Computed values

| compound | system | theory | remark | result |
|---|---|---|---|---|
| gaseous RuMeF2 | name: difluoro(methyl)ruthenium | ωB97M-V//ωB97X-D3(BJ) | a ground state's spin is unsure | cation relaxation energy (E_relaxed − E_neutral geometry) -0.11 eV |
| the reaction SiH2F2* → SiHF2* + H* on Si-terminated tetragonal WSi2(112) | - | rev-vdW-DF2 | - | TS Si···H distance (bond cleavage) 1.69 Å; transition-state imaginary-mode wavenumber with immobile slab atoms, sign dropped 78 cm-1; Q_ads^TS (Bader, net) -0.34 e; ZPE correction to the forward barrier -0.04 eV |